formula, space group, method, n_∞, optical permittivity ε_opt, n(589 nm), optical birefringence (λ → ∞), birefringence at 589 nm, direct absorption onset at α = 1 μm⁻¹ [eV]
NpTe2Br2, "C2/m, #12", r2SCAN+rVV10 shifted to the HSE06 gap, 3.16, 9.95, 2.60, 0.884, 2.241, 0.94
SrInBi, P3m1, r2SCAN+rVV10 shifted to the HSE06 gap, 4.64, 21.5, 4.48, 0.584, 0.472, 0.66